WTiB in Cmcm, (010) slab; the study of adsorption in HSE06 (starting from r²SCAN's structures) (remark: on one of two sides that nearly tie); ΔE_ads(CO) at the HSE06 level -3.861 eV
Y5CuTe4 in I4/m, (001) surface; the study of adsorption in HSE06 (starting from r²SCAN's structures); ΔE_ads(CO) at the HSE06 level -1.92 eV
cubic GaAs, (110) slab; the study of adsorption in HSE06 (starting from r²SCAN's structures); ΔE_ads(CO) at the HSE06 level -0.23 eV
Hg3BeTe4 in I-42m, (102) surface, slab: large; the study of adsorption in HSE06 (starting from r²SCAN+rVV10's structures); ΔE_ads(CO) at the HSE06 level -0.62 eV
As4Se4 in P21/c, (010) slab; the study of adsorption in HSE06 (starting from r²SCAN+rVV10's structures); ΔE_ads(CO) at the HSE06 level -0.03 eV
Ta4Ba5O15 in P-3m1, (0001) slab; the study of adsorption in HSE06 (starting from r²SCAN's structures); ΔE_ads(CO) at the HSE06 level -0.19 eV
scheelite-type AgTcO4 in I41/a, (213) surface; the study of adsorption in HSE06 (starting from r²SCAN's structures); ΔE_ads(CO) at the HSE06 level -0.36 eV
TbLiS2 in R-3m, (10-14) slab, slab: large; the study of adsorption in HSE06 (starting from r²SCAN+rVV10's structures); ΔE_ads(CO) at the HSE06 level -0.34 eV
InGaS3 in Cmc21, (010) surface; the study of adsorption in HSE06 (starting from r²SCAN+rVV10's structures); ΔE_ads(CO) at the HSE06 level 0.00 eV
AgZnGaSe3 in I-42d, (110) surface, slab: large; the study of adsorption in HSE06 (starting from r²SCAN's structures); ΔE_ads(CO) at the HSE06 level -0.19 eV
BeZnTe2 in P-4m2, (112) slab; the study of adsorption in HSE06 (starting from r²SCAN+rVV10's structures); ΔE_ads(CO) at the HSE06 level -0.68 eV
Ni3BaAs2 in C2/m, (010) slab; the study of adsorption in HSE06 (starting from r²SCAN's structures); ΔE_ads(CO) at the HSE06 level -1.817 eV
orthorhombic SiS2, (110) slab; the study of adsorption in HSE06 (starting from r²SCAN+rVV10's structures); ΔE_ads(CO) at the HSE06 level 0.01 eV
GaNiHf4 in P4/mcc, (211) slab; the study of adsorption in HSE06 (starting from r²SCAN's structures); ΔE_ads(CO) at the HSE06 level -3.745 eV
HfAg2Ba2Se5 in C2/m, (111) slab; the study of adsorption in HSE06 (starting from r²SCAN+rVV10's structures); ΔE_ads(CO) at the HSE06 level -0.63 eV
Zn2TeSe in P-4m2, (112) slab; the study of adsorption in HSE06 (starting from r²SCAN+rVV10's structures); ΔE_ads(CO) at the HSE06 level -0.22 eV